DFT results

According to PBE, neutral antisite C on the Si sublattice (C_Si) (site 3 of 4) in SnSi4C5 [R3m] (40-atom cell, from the pure elements) (remark: doubtful: it includes the strain energy of another functional's geometry) has a formation energy of 4.18 eV.
According to r2SCAN+rVV10, a neutral Se-on-W antisite (next to 6 Se) in WMoSe2Te2 [P3m1] (48-atom cell, from the pure elements) has a formation energy of 4.18 eV.
At the PBE level, a neutral vacancy on the Te sublattice (V_Te) (site 3 of 6) in a sheet of Mo4SSeTe6 (24-atom cell, from the pure elements) (remark: doubtful: it includes the strain energy of another functional's geometry) shows a formation energy of 1.31 eV.
According to revPBE, neutral interstitial O (O_i) in strontium dialuminate [C2/c] (24-atom cell, from the pure elements) (remark: doubtful: it includes the strain energy of another functional's geometry) has a formation energy of 1.24 eV.
According to PBE, a neutral In vacancy (next to 1 As and 3 P) in In2AlP2As [P3m1] (24-atom cell, from the pure elements) (remark: doubtful) has a formation energy of 3.61 eV.
At the LDA level, neutral antisite Ga on the In sublattice (Ga_In) in Al2GaInN4 [P-42m] (32-atom cell, from the pure elements) shows a formation energy of -1.44 eV.
At the PBEsol level, a neutral vacancy on the Zr sublattice (V_Zr) in trizirconium tetranitride [I-43d] (28-atom cell, Zr-rich) shows a formation energy of 11.38 eV.
At the MACE-MPA-0 (machine-learned potential) level, neutral antisite Ta on the Mo sublattice (Ta_Mo) in MoTaN2 [P-3m1] (36-atom cell, from the pure elements) shows a formation energy of -1.59 eV.
At the PBE level, a neutral vacancy on the C sublattice (V_C) in Ti3CN2 [C2/m] (30-atom cell, from the pure elements) (remark: doubtful: it includes the strain energy of another functional's geometry) shows a formation energy of 0.82 eV.
At the WC level, a neutral vacancy on the Si sublattice (V_Si) (site 2 of 2) in SnSi2Ge3 [P3m1] (24-atom cell, from the pure elements) (remark: doubtful: it includes the strain energy of another functional's geometry) shows a formation energy of 2.22 eV.
At the MACE-MPA-0 (machine-learned potential) level, a neutral vacancy on the O sublattice (V_O) (site 1 of 4) in Zr7Sr2O16 [R-3] (25-atom cell, from the pure elements) shows a formation energy of 6.41 eV.
At the MACE-MPA-0 (machine-learned potential) level, neutral antisite Hf on the Ti sublattice (Hf_Ti) in TiZrHf2O8 [I-4] (48-atom cell, from the pure elements) shows a formation energy of -1.20 eV.